Simulation summary

Ag2InAuSn2 in P-4m2 / HSE06 hybrid DFT / formation energy 0.07 eV/atom